Simulation summary

Ti2LiO4 (C2/m) by r2SCAN+U -> average Bader volume of Li 3.0 Å3, average Bader volume of Ti 7.5 Å3, average Bader volume of O 14.1 Å3
InAgRb2As2 (Ibam) by r2SCAN+rVV10 -> average Bader volume of Rb 29.3 Å3, average Bader volume of Ag 22.0 Å3, average Bader volume of In 20.4 Å3, average Bader volume of As 35.0 Å3
Tl2CuSe2O6 (C2/m) by r2SCAN+U+rVV10 -> average Bader volume of Tl 28.0 Å3, average Bader volume of Cu 12.8 Å3, average Bader volume of Se 15.4 Å3, average Bader volume of O 14.7 Å3
TlGeTaS5 (P-1) by r2SCAN meta-GGA -> average Bader volume of Tl 32.1 Å3, average Bader volume of Ge 12.5 Å3, average Bader volume of Ta 12.1 Å3, average Bader volume of S 27.9 Å3
VSbO4 (vanadium antimonate) (I41md) by r2SCAN meta-GGA -> average Bader volume of V 8.0 Å3, average Bader volume of Sb 9.0 Å3, average Bader volume of O 12.2 Å3
InPd12Y4 (Im-3m) by r2SCAN meta-GGA -> average Bader volume of Y 14.4 Å3, average Bader volume of Pd 19.4 Å3, average Bader volume of In 16.1 Å3
Sr2IrAgN (P4/mmm) by r2SCAN meta-GGA -> average Bader volume of Sr 18.9 Å3, average Bader volume of Ir 28.4 Å3, average Bader volume of Ag 33.0 Å3, average Bader volume of N 12.5 Å3
Sn3PdRh5 (P63/mcm) by r2SCAN meta-GGA -> average Bader volume of Rh 16.5 Å3, average Bader volume of Pd 16.0 Å3, average Bader volume of Sn 15.0 Å3
Ni4CaCs5F15 (P63/mmc) by r2SCAN+U -> average Bader volume of Cs 32.3 Å3, average Bader volume of Ca 11.6 Å3, average Bader volume of Ni 8.8 Å3, average Bader volume of F 14.4 Å3
PtPd2Rh (P63/mmc) by r2SCAN meta-GGA -> average Bader volume of Rh 14.4 Å3, average Bader volume of Pd 14.3 Å3, average Bader volume of Pt 16.2 Å3
Rb2Nb(IO3)6 (R-3) by r2SCAN meta-GGA -> average Bader volume of Rb 25.5 Å3, average Bader volume of Nb 10.2 Å3, average Bader volume of I 17.0 Å3, average Bader volume of O 15.7 Å3
LuNaP2S6 (P-1) by r2SCAN meta-GGA -> average Bader volume of Na 10.2 Å3, average Bader volume of Lu 14.2 Å3, average Bader volume of P 10.6 Å3, average Bader volume of S 29.5 Å3